{"compound": "rearranged OH-bearing amorphous InGaZnO4 surface at an adsorbed HF coverage of 5.2 nm⁻²", "system": "removal of one surface atom as GaF3(g), 1.16 nm² cell", "method": "HSE06//r2SCAN+rVV10", "remark": "not checked against measurements; a rebuilt layer, which a real surface needn't reach; an upper bound; one patch of a glass that a learned potential made", "energy cost of removal at the easiest site found, with any ligands abstracted from the surface [eV]": 4.01}